Simulation summary

WC gives IrSrNaH6 (P3m1, #156) an average volume per atom of 11.0 Å³/atom.
rigid-ion Morse (force field) gives Ba4Ge3O10 (I4/mmm, #139) an average volume per atom of 13.1 Å³/atom.